We ran PET-OMAD-S (machine-learned potential) on In2Ga3Sb2As3 in Imm2 and found that its K0 is 52 GPa.
When HfWO4 in Pc is calculated with PET-MAD-S 1.6 (machine-learned potential), the K0 is 226 GPa.
When MgNiFe4O8 in F-43m is calculated with PET-OMat-S (machine-learned potential), the K0 is 46 GPa.
When Si4C3Ge in P-4m2 is calculated with PET-OMat-S (machine-learned potential), the K0 is 152 GPa.